Calculations on C2H6N4NaO4P (space group C2/c) with r2SCAN+rVV10 yield an effective mass of electrons of 1.70 m₀. Calculations on K4Na2TeO6 (space group P21/c, monoclinic) with r2SCAN meta-GGA yield an effective mass of electrons of 0.47 m₀. With r2SCAN+U, we obtain for MnP4O12 (space group P21) an effective mass of electrons of 9.50 m₀. With r2SCAN meta-GGA, we obtain for Sr6N3Br2F (space group P-3m1, trigonal) an effective mass of electrons of 0.46 m₀. Calculations on BiAuOTe (space group P4/nmm, tetragonal) with r2SCAN meta-GGA yield an effective mass of electrons of 0.18 m₀. Calculations on LiGeN (space group P63mc) with r2SCAN+rVV10 yield an effective mass of electrons of 0.52 m₀. With r2SCAN meta-GGA, we obtain for LaBiCu2O2Te2 (space group P4mm, tetragonal) an effective mass of electrons of 0.12 m₀. With r2SCAN+rVV10, we obtain for Ca3SnI2 (space group Immm, orthorhombic) an effective mass of electrons of 0.36 m₀. With r2SCAN meta-GGA, we obtain for LaGdO3 (space group Pnma) an effective mass of electrons of 6.90 m₀. Calculations on NaZnHSe (space group R-3m, rhombohedral) with r2SCAN meta-GGA yield an effective mass of electrons of 0.22 m₀. With r2SCAN+U+rVV10, we obtain for Cs2KVBr6 (space group Fm-3m, cubic) an effective mass of electrons of 12.00 m₀. Calculations on V8O15 (space group P-1, triclinic) with HSE06 hybrid DFT yield an effective mass of electrons of 3.30 m₀. Calculations on TlPuGeS3 (space group P21/m, monoclinic) with r2SCAN+rVV10 yield an effective mass of electrons of 1.10 m₀. With r2SCAN+rVV10, we obtain for Mg3Ga2Se6 (space group R3, rhombohedral) an effective mass of electrons of 0.27 m₀. Calculations on Ni2Mo3O8 (space group P63mc, hexagonal) with r2SCAN+U yield an effective mass of electrons of 18.00 m₀. With r2SCAN+rVV10, we obtain for KNaNbCl6 (space group P-31c, trigonal) an effective mass of electrons of 6.00 m₀.